DFT results

[DFT (LDA)] Si3C (P-4m2), P substituting for C, 1 in 8 (remark: doubtful: it includes the strain energy of another functional's geometry): substitution energy E_sub = -1.15 eV
[MACE-MPA-0 (machine-learned potential)] rhombohedral CoAg (R-3m, No. 166), cadmium-for-silver substitution (Cd_Ag), sublattice concentration 1/16: substitution energy E_sub = -0.19 eV
[DFT (PBE)] ZnGeN2 (R3m), Ag substituting for Zn, 1 in 7: substitution energy E_sub = 3.14 eV
[DFT (PBE)] hexagonal WHfS2Te2 (P-6m2, No. 187), phosphorus-for-tellurium substitution (P_Te), sublattice concentration 1/8 (remark: doubtful: it includes the strain energy of another functional's geometry): substitution energy E_sub = 0.15 eV
[DFT (LDA)] trigonal W2SSe3 (P3m1, No. 156), chlorine-for-selenium substitution (Cl_Se) (site 2 of 3), sublattice concentration 1/12: substitution energy E_sub = 0.79 eV
[DFT (r2SCAN)] tetragonal GeSiC2 (P-4m2, No. 115), antimony-for-germanium substitution (Sb_Ge), sublattice concentration 1/8: substitution energy E_sub = 3.14 eV
[PBE+D3(BJ)] beta-Si3N4 (P63/m), O substituting for N (site 2 of 2), 1 in 16 (remark: doubtful: it includes the strain energy of another functional's geometry): substitution energy E_sub = 1.17 eV
[PET-OMAD-S+D3(BJ) (machine-learned potential)] monoclinic Sb2SeTe2 (C2/m, No. 12), bismuth-for-tellurium substitution (Bi_Te) (6-fold site), sublattice concentration 1/12: substitution energy E_sub = 0.78 eV